Computed values

BaRuO4 in I41/amd, on the lattice of CaRuO4 / LDA / largest on-site spin moment: 0.943 μ_B
rhombohedral hafnium tantalum vanadium oxide HfTaV₂O₆ in #146 / HSE / largest on-site spin moment: 2.504 μ_B